DFT results

DFT (PBE) gives AlInSb2 [R3m] (applied [1-100]–[0001] shear of +4.5%) a mean distance to the closest neighbouring atom of 2.736 angstrom, a shortest center-to-vertex distance in the Al coordination polyhedron of 2.693 angstrom and a maximum first-shell bond length around aluminum of 2.769 angstrom.
DFT (PBE) predicts that a 2D slab of NbSe2 has a mean distance to the closest neighbouring atom of 2.616 angstrom, a thickness t measured between outermost atomic centres of 3.357 angstrom, an a-axis length of 3.474 angstrom and an average Nb-site bond length (6 nearest neighbors) of 2.616 angstrom.
DFT (PBE) predicts that a sheet of GeSb2Te4 (-2% biaxial strain in its plane) has a mean distance to the closest neighbouring atom of 2.961 angstrom, a thickness t measured between outermost atomic centres of 11.33 angstrom, a shortest center-to-vertex distance in the Ge coordination polyhedron of 2.805 angstrom and a maximum first-shell bond length around germanium of 2.805 angstrom.
DFT (PBE) gives ScLuGa2O6 [P-3m1] (on the lattice of ScLuAl2O6) a mean distance to the closest neighbouring atom of 1.961 angstrom and an average Ga-site bond length (5 nearest neighbors) of 1.914 angstrom.
DFT (PBEsol) predicts that CoNb [Pm-3m] (+1% strain along [111], no Poisson relaxation) has a mean distance to the closest neighbouring atom of 2.631 angstrom, a shortest center-to-vertex distance in the Nb coordination polyhedron of 2.631 angstrom and a maximum first-shell bond length around niobium of 2.654 angstrom.
DFT-LDA gives Mg2SiGeO6 [R3] ((0001) in-plane biaxial strain of +1.5%, no out-of-plane cell relaxation) a mean distance to the closest neighbouring atom of 1.857 angstrom, a shortest center-to-vertex distance in the Si coordination polyhedron of 1.780 angstrom and a maximum first-shell bond length around silicon of 1.848 angstrom.
DFT (PBE) predicts that Pt4Ge3Si3 [P-6m2] (lattice fixed to that of Pt4Sn3Si3) has a mean distance to the closest neighbouring atom of 2.617 angstrom and an average distance from the Ge site to its first coordination shell of 2.694 angstrom.
DFT (PBEsol) predicts that NbFeBa2O6 [P4/mmm] (+3% strain along [100], no Poisson relaxation) (remark: not the ground state) has a mean distance to the closest neighbouring atom of 2.143 angstrom, a shortest center-to-vertex distance in the Nb coordination polyhedron of 1.957 angstrom and a maximum first-shell bond length around niobium of 2.053 angstrom.
DFT (PBEsol) gives Ga3InP4 [P-4m2] (lattice fixed to that of InGa3As4) a mean distance to the closest neighbouring atom of 2.481 angstrom and an average P-site bond length (4 nearest neighbors) of 2.500 angstrom.
DFT-LDA gives TaScBa2O6 [P4/mmm] (lattice fixed to that of Ba2FeTaO6) a mean distance to the closest neighbouring atom of 2.107 angstrom and an average Sc-site bond length (6 nearest neighbors) of 2.024 angstrom.
DFT (PBE) predicts that Al5Cu3 [Pmm2] (-2.25% strain along [001], no Poisson relaxation) has a mean distance to the closest neighbouring atom of 2.608 angstrom, a shortest center-to-vertex distance in the Cu coordination polyhedron of 2.578 angstrom and a maximum first-shell bond length around copper of 2.842 angstrom.
DFT-LDA gives SnWSi [Cmcm] (lattice fixed to that of WGeSi) a mean distance to the closest neighbouring atom of 2.605 angstrom and an average Sn-site bond length (10 nearest neighbors) of 2.659 angstrom.
DFT (PBEsol) gives HfSnO4 [Pmn21] (lattice fixed to that of SnGeO4) a mean distance to the closest neighbouring atom of 2.000 angstrom and an average Hf-site bond length (6 nearest neighbors) of 2.013 angstrom.
DFT (PBEsol) predicts that wolframite-type ScTaO4 [P2/c] (-4.5% biaxial strain in the (001) plane, other dimensions held) has a mean distance to the closest neighbouring atom of 1.915 angstrom, a shortest center-to-vertex distance in the Sc coordination polyhedron of 2.004 angstrom and a maximum first-shell bond length around scandium of 2.086 angstrom.
DFT (PBE) gives Mn2FeCGe [P4/mmm] (lattice fixed to that of FeMn2CSn) a mean distance to the closest neighbouring atom of 2.103 angstrom and an average Ge-site bond length (12 nearest neighbors) of 2.747 angstrom.
DFT (PBE) gives ZrTa2CN2 [Pm] (lattice fixed to that of Ta2NbCN2) a mean distance to the closest neighbouring atom of 2.094 angstrom and an average Zr-site bond length (6 nearest neighbors) of 2.236 angstrom.
DFT (PBE) predicts that Au2NiO4 [I41/a] ((001) in-plane biaxial strain of +1%, no out-of-plane cell relaxation) has a mean distance to the closest neighbouring atom of 1.943 angstrom, a shortest center-to-vertex distance in the O coordination polyhedron of 1.891 angstrom and a maximum first-shell bond length around oxygen of 2.086 angstrom.
r2SCAN meta-GGA predicts that Si2GeSn [P-4m2] ((110) in-plane biaxial strain of +1%, no out-of-plane cell relaxation) has a mean distance to the closest neighbouring atom of 2.491 angstrom, a shortest center-to-vertex distance in the Sn coordination polyhedron of 2.584 angstrom and a maximum first-shell bond length around tin of 2.584 angstrom.
DFT (PBE) predicts that wurtzite AlN [P63mc] (lattice fixed to that of GaN) has a mean distance to the closest neighbouring atom of 1.963 angstrom and an average Al-site bond length (4 nearest neighbors) of 1.969 angstrom.
DFT (PBE) predicts that TiHf2CN2 [P3m1] ((11-20) in-plane biaxial strain of +1%, no out-of-plane cell relaxation) has a mean distance to the closest neighbouring atom of 2.226 angstrom, a shortest center-to-vertex distance in the N coordination polyhedron of 2.220 angstrom and a maximum first-shell bond length around nitrogen of 2.355 angstrom.
DFT (PBEsol) predicts that 8H-SiC ((0001) in-plane biaxial strain of +3%, no out-of-plane cell relaxation) has a mean distance to the closest neighbouring atom of 1.902 angstrom, a shortest center-to-vertex distance in the C coordination polyhedron of 1.900 angstrom and a maximum first-shell bond length around carbon of 1.933 angstrom.
r2SCAN meta-GGA predicts that TaVNbCN2 [Amm2] (+3% biaxial strain in the (010) plane, other dimensions held) has a mean distance to the closest neighbouring atom of 2.091 angstrom, a shortest center-to-vertex distance in the Ta coordination polyhedron of 2.198 angstrom and a maximum first-shell bond length around tantalum of 2.218 angstrom.
DFT (PBE) gives KGdCr2O6 [P4/mmm] (-4.5% biaxial strain in the (001) plane, other dimensions held) a mean distance to the closest neighbouring atom of 1.988 angstrom, a shortest center-to-vertex distance in the Cr coordination polyhedron of 1.801 angstrom and a maximum first-shell bond length around chromium of 1.924 angstrom.
DFT (PBE) predicts that Co10B4CTe [I422] (-3% biaxial strain in the (001) plane, other dimensions held) has a mean distance to the closest neighbouring atom of 2.009 angstrom, a shortest center-to-vertex distance in the C coordination polyhedron of 2.051 angstrom and a maximum first-shell bond length around carbon of 2.051 angstrom.
DFT (PBEsol) predicts that Ag2KCl3 [Immm] (lattice fixed to that of KNa2Cl3) has a mean distance to the closest neighbouring atom of 2.754 angstrom and an average Ag-site bond length (6 nearest neighbors) of 2.848 angstrom.
DFT (PBE) gives tetragonal Ni2BaAs2 (+2% strain along [001], no Poisson relaxation) a mean distance to the closest neighbouring atom of 2.596 angstrom, a shortest center-to-vertex distance in the As coordination polyhedron of 2.372 angstrom and a maximum first-shell bond length around arsenic of 2.372 angstrom.
r2SCAN meta-GGA gives HgCdSeTe [P3m1] (applied [0001]–[11-20] shear of +4.5%) a mean distance to the closest neighbouring atom of 2.710 angstrom, a shortest center-to-vertex distance in the Cd coordination polyhedron of 2.658 angstrom and a maximum first-shell bond length around cadmium of 2.813 angstrom.
r2SCAN meta-GGA gives WCa3O6 [R-3] ((0001) in-plane biaxial strain of +2%, no out-of-plane cell relaxation) a mean distance to the closest neighbouring atom of 2.061 angstrom, a shortest center-to-vertex distance in the W coordination polyhedron of 1.943 angstrom and a maximum first-shell bond length around tungsten of 1.950 angstrom.
DFT (PBE) gives Co2CO [P-6m2] (lattice fixed to that of Cr2CO) a mean distance to the closest neighbouring atom of 2.018 angstrom and an average Co-site bond length (6 nearest neighbors) of 2.059 angstrom.
DFT (PBEsol) predicts that Ge2SiN4 [Imma] (applied [001]–[100] shear of +5.4%) has a mean distance to the closest neighbouring atom of 1.893 angstrom, a shortest center-to-vertex distance in the Ge coordination polyhedron of 1.851 angstrom and a maximum first-shell bond length around germanium of 1.993 angstrom.
DFT (PBEsol) gives Sn2Au3Pd3 [R-3m] (lattice fixed to that of Co3Au3Sn2) a mean distance to the closest neighbouring atom of 2.588 angstrom and an average distance from the Pd site to its first coordination shell of 2.741 angstrom.
DFT (PBE) predicts that MnTa [Pmmn] (remark: not the ground state; doubtful) has a mean distance to the closest neighbouring atom of 2.631 angstrom and a cell length c of 5.077 angstrom.